{"compound": "gallium monosulfide", "space_group": "R-3m, rhombohedral", "method": "TASK", "hole mass (harmonic mean over directions) [m_e]": 0.638}